compound, space group, functional, remark, m_e* [m_e]
CaPb2Br6, R-3m, LDA, -, 0.37
Mg4PAsI2, P2/m, HISS+SOC, doubtful, 0.27